Computed values

MnPt9Sn2 (space group P4/mmm) by r²SCAN -> electronic density of states near the Fermi level (within about 0.4 eV) 0.572 states/eV per atom, DOS spin polarization near EF 11.89 %, largest local spin magnetic moment μ_spin 4.242 μ_B